Computed values

Calculations on interstitial Mn in β-MoSi2 in P6222 with DD-RSH-CAM yield a nearest-neighbor Mn-Si distance (charge state +1) of 2.13 Å and a nearest-neighbor Mn-Si distance (charge state -1) of 2.08 Å.
Calculations on the gas-phase ion-pair formation e⁻ + TiCl3(hmds) → TiCl3⁻ + hmds⁺ (rearranged) + e⁻ (hmds: bis(trimethylsilyl)amido) with r2SCAN-D4//ωB97X-D3(BJ) (remark: not checked against measurements) yield a thermochemical reaction threshold ΔE(0 K) of 7.72 eV.
With r2SCAN, we obtain for an O atom (bonded to 1 In and 2 Zn; to 1 In and 3 Zn without the defect; 1.89 Å from the defect) at an O vacancy (charge +2; the missing O was bonded to 3 In and 1 Zn; nearest metals Zn at 2.0 Å, In at 2.2 Å, In at 2.6 Å, Zn at 2.8 Å and In at 3.2 Å) in In-Ga-Zn oxide (amorphous, 2:1:2 metal atomic ratio) (remark: such values missed their lab check; a learned potential made the glass) an oxygen-17 quadrupolar coupling C_Q of 4.98 MHz and an asymmetry parameter η of the electric field gradient tensor of 0.58.
Calculations on SnO2:Se (P42/mnm, 4.17% of the Sn sublattice, [Se] = 1.1×10²¹ cm⁻³) (periodic neutral impurities, r2SCAN lattice of the undoped host, spin-orbit coupling neglected) with LAK on r2SCAN geometries (remark: not checked against measurements; the conduction band edge is ill-defined) yield a ΔE of the lowest split CBM level (doped minus undoped) of -1.757 eV, a lowest-sublevel spectral weight of the split conduction band minimum (CBM) of 25 %, a doping-induced energy shift of the second level from the bottom of the split CB edge manifold of 0.451 eV and a spectral weight of the second-lowest level formed by splitting of the conduction band edge Ec of 72 %.
With r2SCAN molecular dynamics, we obtain for the recoil ejection of F from the surface of F-modified α-Al2O3(0001) (O → 2 F, 0.7 nm⁻², from the bare surface) (1.37 nm² slab at 0 K, F launched at 14.97 eV along the outward normal from 2.33 Å below the top atom, 3 bonds to substrate Al, single run) a maximum restoring force F_max on F of 6.91 eV/Å, an upward displacement of the F atom at maximum force of 1.43 Å, a polar emission angle as the F comes clear of the surface of 28 deg, an E_kin,∥(F) on clearing the surface of 0.68 eV, a lattice kinetic energy as the departing F atom clears the slab of 3.30 eV and a maximum slab-atom displacement d_max as the F clears the surface of 1.89 Å.
With HSE06, we obtain for S on O's site in α-quartz SiO2 in P3221 (with the pure elements as reservoirs) (remark: not checked against measurements) a defect formation energy of the +2 charge state for EF at the valence band edge of 1.95 eV.
Calculations on an O atom (bonded to 3 Ga; 2.84 Å from the defect) at an O vacancy holding one H (charge -1; as H on metal; the missing O was bonded to 1 In, 2 Ga and 1 Zn; nearest metals Ga at 1.7 Å, Zn at 2.1 Å, In at 2.3 Å, Ga at 2.6 Å and Ga at 3.4 Å) in amorphous In-Ga-Zn oxide (In:Ga:Zn = 1:4:1) with LAK on r2SCAN geometries (remark: such values missed their lab check; a learned potential made the glass; metals trap two of the electrons, and in HSE06 such forms are almost never as stable as charge +1; includes a lasting rearrangement of the glass) yield an oxygen-17 quadrupolar coupling C_Q of 5.19 MHz.
Calculations on the reaction In (adatom) + As (top layer) → In (top layer) + As (adatom) (an adatom's exchange into the top layer) on clean As-terminated Si(001)-(2×1) (surface supercell of 2.36 nm²) with transition-state theory on HSE06-D3(BJ)//r2SCAN+rVV10 (remark: not checked against measurements; a higher saddle may lie on the way) yield a common logarithm of the reaction rate constant over the barrier (s⁻¹) at T = 400 °C of 0.9, a common logarithm of the reaction rate constant over the barrier (s⁻¹) at T = 600 °C of 3.5, a common logarithm of the reaction rate constant over the barrier (s⁻¹) at T = 800 °C of 5.2 and a common logarithm of the reaction rate constant over the barrier (s⁻¹) at T = 1000 °C of 6.3.
With r2SCAN, we obtain for interstitial H near the interface of SiO2 on Si0.75Ge0.25(110) strained to Si (1.3 Å into the amorphous SiO2 from interface 1, bonded to 1 O at charge +1, bonded to 1 Si at charge -1, Fermi level at the VBM of Si0.75Ge0.25, against H2 molecules) (remark: one site in one model; not checked against measurements) a formation energy for a defect charge of +1 of 0.96 eV.
Calculations on one impact of a neutral 15 eV Ar atom on pristine (100)-oriented Si0.5Ge0.5 surface with p(2×2)-ordered asymmetric dimers (incident along the surface normal, impact point 0.1 Å from the centre of the widest gap among the topmost atoms, path 0.51 Å from Ge at 2.9 Å below the top and 1.52 Å from Ge at 4.3 Å below the top, substrate at 0 K, depths relative to the highest host atom, positive downward) with r2SCAN molecular dynamics (remark: one trajectory, not a mean) yield an instantaneous penetration depth of the projectile at 48.7 fs of 1.28 Å, an instantaneous penetration depth of the projectile at 63.6 fs of 1.41 Å, an instantaneous penetration depth of the projectile at 91.8 fs of 1.04 Å, an instantaneous penetration depth of the projectile at 121.5 fs of 0.13 Å, an instantaneous penetration depth of the projectile at 161 fs of -1.58 Å and an instantaneous penetration depth of the projectile at 186.6 fs of -2.75 Å.
With r2SCAN, we obtain for an O atom (bonded to 3 In and 1 Ga; 3.93 Å from the defect) at interstitial H (charge +1; as a hydroxyl; nearest metals In at 2.4 Å, In at 2.6 Å, Ga at 2.8 Å, In at 2.8 Å and In at 3.0 Å) in In-Ga-O in the amorphous phase (In:Ga at. ratio 3:1) (remark: not checked against measurements; a learned potential made the glass; includes a lasting rearrangement of the glass; without the cell's charged background, about 0.2 eV higher per unit of positive charge; with the core hole its sign may differ) an initial-state O 1s core-level shift (CLS) from the mean O binding energy in the defect-free film of 0.48 eV and an O 1s BE shift (initial state only, same atom, defective minus pristine) of 0.12 eV.
With r2SCAN with HSE06 band edges, we obtain for Rh on Zr's site in HfZrO4 in P-1 (an ordered alloy) (remark: less sure for a partly filled d or f shell; the host's gap may be too narrow) a (+/2+) double donor level above the valence band of 0.59 eV, a (+/2+) double donor level below the conduction band of 4.79 eV, a (0/+) donor level above the valence band of 1.24 eV, a donor ionization energy (0/+) of 4.14 eV, an acceptor ionization energy (-/0) of 1.99 eV and a (-/0) acceptor level below the conduction band of 3.39 eV.
Calculations on the reaction 1/2 [Cu(iPr-amd)]2(g) + 3 Al(C2H5)3(g) → CuAl2(s) + Al(iPr-amd)(C2H5)2(g) + 7/2 C2H4(g) + 7/2 C2H6(g) (iPr-amd: N,N'-diisopropylacetamidinate) with optB88-vdW//rev-vdW-DF2 (remark: this method missed its lab check, putting depositions too far uphill) yield an electronic reaction energy ΔEr of -1.86 eV, a Gibbs free energy change at 200 °C for gaseous reactants and products each at 1 bar of -4.61 eV, a Gibbs free energy change at 300 °C for gaseous reactants and products each at 1 bar of -5.15 eV and a Gibbs free energy change at 400 °C for gaseous reactants and products each at 1 bar of -5.67 eV.
With HSE06, we obtain for a Fe atom occupying a Sn lattice site in rutile SnO2 in P42/mnm (lowest-energy configuration for each charge state) (remark: not checked against measurements) a (0/+) donor level above the valence band of 0.61 eV, a pressure coefficient of ε(+1/0) − EV of 28 meV/GPa and a pressure coefficient of EC − ε(+1/0) of 27 meV/GPa.
Calculations on S/Ge(100), coverage 1.6 S nm⁻², adsorbed on the clean p(2×2) buckled-dimer reconstruction (cell area 1.28 nm²) with r2SCAN+rVV10 (remark: a rebuilt layer, which a real surface needn't reach) yield a no. of broken back bonds (whole cell) of 3.
Calculations on the reaction N-H* + AlMe2Cl → N-AlMe2* + HCl (first ligand exchange) on β-Si3N4(0001) functionalized with 6.0 NH2 and 6.0 NH per square nanometer (simulation cell of area 1.50 nm²) with HSE06-D3(BJ)//r2SCAN+rVV10 (remark: not checked against measurements) yield an adsorption energy E_ads of the reactant (negative = exothermic) of -1.90 eV, an E(separated products) − E(separated reactants) of 0.18 eV, a reaction energy at the best site found, after byproduct desorption and relative to the separated reactants of 0.05 eV, a pre-desorption reaction energy E_rxn (vs. separated reactants) of -0.12 eV and a gaseous product desorption energy of 0.30 eV.
Calculations on a C atom (in a molecule with no bond to the surface; bonded to 3 H and N; C-N 1.44 Å; one of 8 alike) of intact adsorbed Ta(NMe2)5 on NiAl(110) (clean surface) (θ = 1.08 nm⁻²) with PBEsol ΔSCF on r2SCAN+rVV10 geometries (remark: its lab check passed, but had no case like this) yield a C 1s binding energy (referenced to the Fermi level, calibrated to one measured line) of 284.74 eV.
Calculations on an O atom (bonded to 2 In and 1 Ga; 1.72 Å from the defect) at interstitial H (charge -1; as a hydroxyl; nearest metals Ga at 2.4 Å, In at 2.6 Å, In at 2.7 Å, In at 2.7 Å and In at 3.2 Å) in In-Ga-Zn oxide (amorphous, 10:1:1 metal atomic ratio) with HSE06 on r2SCAN geometries (remark: such values missed their lab check; a learned potential made the glass; metals trap two of the electrons, and in HSE06 such forms are almost never as stable as charge +1; includes a lasting rearrangement of the glass) yield an oxygen-17 quadrupolar coupling C_Q of 4.60 MHz.
Calculations on a C atom (in C4H10NSi; bonded to 3 H and N; one of 2 alike) of reacted SiMe2(NMe2)2 (split into C4H10NSi (on Ti), 2 × H (on Ti) and C2H6N (on Ti)) on pristine titanium (0001) substrate (θ = 0.84 nm⁻²) with r2SCAN ΔSCF on r2SCAN+rVV10 geometries (remark: its lab check passed, but had no case like this; other products may be lower; the hole is probably overscreened in this small cell; a charge-transfer final state, so the main line may lie higher) yield a C 1s binding energy (referenced to the Fermi level, calibrated to one measured line) of 286.09 eV.
Calculations on a ferroelectric Pca2_1 Hf0.5Zr0.5O2(001) film sandwiched between Ti-terminated TiN(111) electrodes under short-circuit conditions (8 cation planes thick, ordered alloy, rock-salt TiN strained to fit the film, abrupt single-domain model, polarization counted from cubic fluorite, with Zr in place of all the outermost cations at its top interface) with PBEsol on r2SCAN+rVV10 geometries (remark: not checked against measurements; electrons in the film probably pin an interface's barrier; such voltages were far off in lab checks, mostly with the wrong sign) yield a built-in bias from the top-minus-bottom electron barrier difference at zero electric displacement of 0.08 V.
With ωB97M-V//ωB97X-D3(BJ), we obtain for the gas-phase dissociation AsMe2(OtBu)⁺ → AsMe(OtBu)⁺ + CH3 (remark: not checked against measurements) a dissociation energy D_0 of 1.72 eV.
Calculations on an O atom (bonded to 1 In, 1 Ga and 2 Zn; 3.80 Å from the defect) at an O vacancy (charge +2; the missing O was bonded to 3 Ga; nearest metals Ga at 1.6 Å, Ga at 2.1 Å, Ga at 2.7 Å, Ga at 2.7 Å and In at 3.2 Å) in melt-quenched amorphous InGaZnO4 (quench rate 3 K/ps) with r2SCAN (remark: such values missed their lab check; a learned potential made the glass; includes a lasting rearrangement of the glass) yield an oxygen-17 quadrupolar coupling C_Q of -3.09 MHz and an asymmetry parameter η of the electric field gradient tensor of 0.88.
With r2SCAN-D4/SMD//B3LYP-D4, we obtain for Si(NHSiH3)2(NH2)-NH2 + HO2⁻ (O-O intact) in aqueous solution, Si-N bond cleavage (silicon nitride cluster model) (associative pathway, 3 additional explicit waters, etchant concentration 1 mol/L) (remark: this method missed its lab check; ωB97M-V's Si-N barriers are far below those from measured etch rates) an activation free energy at 25 °C (largest rise from the reactants or any earlier minimum) of 33.7 kJ mol⁻¹ and a log₁₀(k_TST/s⁻¹) per bond (25 °C, [etchant] = 1 M) of 6.9.
Calculations on N,Cl-codoped tetragonal ZrO2 (P42/nmc) with anion-site fractions of 1.56% N and 1.56% Cl (variable-cell relaxation to zero stress, Zr32O62NCl supercell) with r2SCAN+rVV10 yield an effective coordination number around Zr of 6.4, an average bond length lav of Zr of 2.146 Å, an effective coordination number around O of 3.2, an average bond length lav of O of 2.146 Å, an effective coordination number around N of 3.9 and an average bond length lav of N of 2.113 Å.
With r2SCAN+rVV10, we obtain for Ti-doped polar orthorhombic Hf0.5Zr0.5O2 (Pca2₁) with Ti on 12.5% of cation sites ((111)-oriented film at -2% epitaxial strain, biaxial, one Hf14Zr14Ti4O64 special quasirandom structure, uniform switching in which polar layers become spacers and vice versa) (remark: not checked against measurements) a barrier height for polarization switching of 45.4 meV per formula unit, a ΔE between final and initial polarization states, E_final − E_initial, with dopants kept on their original sites of -0.6 meV per formula unit, a half of the polarisation reversal 2P_s along the c-axis of 59.5 μC/cm2 and a spontaneous polarization Ps perpendicular to the film plane of 35.5 μC/cm2.
With r2SCAN, we obtain for a Hg atom occupying a Ti lattice site in tetragonal SrTiO3 (spin-polarized, total moment 1 μB at charge state -1 and 0 μB at charge state -2) (remark: one charge is never the lowest (negative U); depends on the cell's size; may include a distortion of the host itself; such values missed their lab check) a Franck–Condon relaxation energy in charge state -1 after a vertical transition from charge state -2 of 0.74 eV, a Huang–Rhys factor on the q = -1 potential energy surface, starting from the q = -2 structure of 33, an effective phonon energy at charge -1, -1/-2 configuration coordinate of 14 meV, a Franck–Condon relaxation energy in charge state -2 after a vertical transition from charge state -1 of 0.90 eV, a Huang–Rhys factor on the q = -2 potential energy surface, starting from the q = -1 structure of 41 and an effective phonon energy at charge -2, -1/-2 configuration coordinate of 16 meV.
Calculations on La on Zr's site next to a vacancy of O in ZrSiO4 in I41/amd (charge +2, spin 1/2, about C1 symmetry, nucleus: O with 1 Si at 1.65 Å and 2 Zr at 2.19 to 2.29 Å, 2.29 Å from the atom with the most spin) with HSE06 (remark: the defect's images may have set the spin's place) yield a ¹⁷O A_iso of -49.8 MHz, a ¹⁷O dipolar hyperfine coupling T (A∥ = a_iso + 2T) of -51.5 MHz, an electric quadrupole interaction constant eQV_zz/h of O-17 of 3.78 MHz, a ηQ of 0.81, a N↑ − N↓ in the atom's Voronoi cell of 0.307 electrons and a s-orbital spin population in the atom's PAW sphere of 0.008 electrons.
Calculations on randomly placed Mg atoms on Al sites in IrAl in Pm-3m (11.8 per 100 lattice sites, or 24% of the Al sites) with PBEsol yield a root-mean-square displacement of atoms from their ideal lattice positions of 0.04 Å and a largest principal strain against the perfect crystal at equal volume, in any cell, uncertain by up to 2 points of 0.2 %.
With HSE06, we obtain for vanadium (V, which isn't a vacancy) on In's site in bixbyite In2O3 in Ia-3 (charge +1, spin 1/2, on the In site with 6 O at a mean 2.19 Å, about C2 symmetry, nucleus: O with 1 V at 1.88 Å and 3 In at 2.26 to 2.38 Å, 1.88 Å from the atom with the most spin, mean of 2 alike) a l = 1 component of the spin population in the atom's PAW sphere of -0.029 electrons.
Calculations on dissolved Pd in TaN in P-62m (rich limits set by the pure elements or spontaneous vacancies, ignoring other compounds) with r2SCAN (remark: not checked against measurements; may not be converged with the cell's size; this route is in doubt) yield an equilibrium activation energy for diffusion by the interstitial mechanism, relative to its most stable site (Ta-rich limit) of 7.14 eV and an equilibrium activation energy for diffusion by the interstitial mechanism, relative to its most stable site (N-rich limit) of 9.84 eV.
Calculations on the etch step *Ga + *OH + HF(g) + NH3(g) → *Ga-F + H2O(g) + NH3(g) (HF turning OH into H2O, with NH3 as the proton's relay) on hydroxylated β-Ga2O3(010) with 5.8 terminal and 5.8 bridging OH per nm² (in-plane cell area of 1.37 nm²) with rev-vdW-DF2//r2SCAN+rVV10 (remark: not checked against measurements; a barrierless path may exist; a better way to the gas may need less; a higher saddle may lie on the way; no saddle was found) yield an Ea from the start of the path of 2.14 eV and a largest forward energy span between any two states of the reaction profile, including desorption of 2.14 eV.
Calculations on an ordered monolayer of the sulfonic acid C12H26O3S (R-SO3H → RSO3* + ½ H2, R = dodecyl) on pristine (111) facet of Ir (Γ = 5.24 molecules nm⁻², 1/cell) with BEEF-vdW on rev-vdW-DF2 geometries (remark: not checked against measurements) yield a work function Φ of the uncoated substrate of 5.72 eV.